Calculated properties

trigonal ScY2Al3N6 (No. 156) was studied in r2SCAN, where its enthalpy of formation equals -1.5 eV/atom.

trigonal ordered ReSe0.75Te1.25 (No. 156) was studied in PBE (remark: doubtful: it includes the strain energy of another functional's geometry), where its enthalpy of formation equals 0.2 eV/atom.

monoclinic InCu7O4 (No. 12) was studied in revPBE (remark: doubtful: it includes the strain energy of another functional's geometry), where its enthalpy of formation equals -0.4 eV/atom.

Within PBEsol, rhombohedral Mg2TiGeO6 (No. 146) (remark: doubtful: it includes the strain energy of another functional's geometry) is found to have an enthalpy of formation of -2.6 eV/atom.

BiInSb2Te6 (R3m) was studied in LDA, where its enthalpy of formation equals -0.2 eV/atom.

Within AM05, tetragonal PbZnSSe (No. 123) is found to have an enthalpy of formation of -0.3 eV/atom.

orthorhombic ordered Hf0.75Zr0.25Se2 (No. 71) was studied in MACE-MPA-0 (machine-learned potential), where its enthalpy of formation equals -1.2 eV/atom.

Within PET-OMat-S (machine-learned potential), WReS2Se2 (P-6m2) (remark: doubtful: it includes the strain energy of another functional's geometry) is found to have an enthalpy of formation of -0.4 eV/atom.

A sheet of Mo2S2SeTe was studied in LDA, where its enthalpy of formation equals -0.7 eV/atom.

Cd2Hg2Se3Te (Pm) was studied in PBE (remark: doubtful: it includes the strain energy of another functional's geometry), where its enthalpy of formation equals -0.4 eV/atom.

Within PBE, rhombohedral GaVC2 (No. 160) is found to have an enthalpy of formation of 0.4 eV/atom.

Within PBEsol, V4NbN5 (R-3m) is found to have an enthalpy of formation of -1.2 eV/atom.

TaNb2MoC3 (R3m) was studied in BLYP (remark: doubtful: it includes the strain energy of another functional's geometry), where its enthalpy of formation equals -0.6 eV/atom.

Within PBEsol, tetragonal Ba3Y2O6 (No. 139) is found to have an enthalpy of formation of -3.0 eV/atom.

GaAlNBi (Pmm2) was studied in rSCAN, where its enthalpy of formation equals -0.1 eV/atom.

cubic CdAg6Cl8 (No. 225) was studied in PET-OMat-S (machine-learned potential), where its enthalpy of formation equals -0.7 eV/atom.

monoclinic W2TaSi6 (No. 12) was studied in PBE, where its enthalpy of formation equals -0.4 eV/atom.

orthorhombic GeTi3O8 (No. 47) was studied in PW91, where its enthalpy of formation equals -2.8 eV/atom.

Within PET-MAD-S 1.6 (machine-learned potential), K2PbSnH6 (P4/mmm) is found to have an enthalpy of formation of 0.1 eV/atom.

Within LDA, orthorhombic VRe3P4 (No. 25) (remark: doubtful: it includes the strain energy of another functional's geometry) is found to have an enthalpy of formation of -0.4 eV/atom.

Within r2SCAN, tetragonal Ba2CuWO6 (No. 87) (remark: doubtful: it includes the strain energy of another functional's geometry) is found to have an enthalpy of formation of -2.5 eV/atom.

Within PBEsol, Mg3Zn3S4Se2 (Cm) is found to have an enthalpy of formation of -0.9 eV/atom.

Within PET-OMat-S (machine-learned potential), tetragonal CoGa2 (No. 123) is found to have an enthalpy of formation of -0.2 eV/atom.

Within PBEsol, monoclinic Zn10SSe8Te (No. 8) is found to have an enthalpy of formation of -0.6 eV/atom.

orthorhombic W3MoGeSi7 (No. 44) was studied in PBE (remark: doubtful: it includes the strain energy of another functional's geometry), where its enthalpy of formation equals -0.3 eV/atom.

pretulite (scandium phosphate) was studied in PBE (remark: doubtful: it includes the strain energy of another functional's geometry), where its enthalpy of formation equals -2.8 eV/atom.

tetragonal TaVN2 (No. 123) was studied in LDA, where its enthalpy of formation equals -1.3 eV/atom.

Within PBEsol, Sc2GaAlS6 (R3) is found to have an enthalpy of formation of -1.3 eV/atom.

hexagonal titanium dioxide (TiO2) (No. 180) was studied in SevenNet-0 (machine-learned potential), where its enthalpy of formation equals -3.0 eV/atom. In experiments on TiO2 (tetragonal (γ)), the formation enthalpy is -944 kJ/mol (298 K).

Within MS2, Mo3O (P-31c) (remark: doubtful: it includes the strain energy of another functional's geometry) is found to have an enthalpy of formation of -0.3 eV/atom.

Within revPBE, monoclinic WMo6CrN8 (No. 6) (remark: doubtful: it includes the strain energy of another functional's geometry) is found to have an enthalpy of formation of -0.2 eV/atom.

A nanosheet of ordered MnSe0.5Te0.5 was studied in AM05 (remark: not the ground state), where its enthalpy of formation equals 0.0 eV/atom.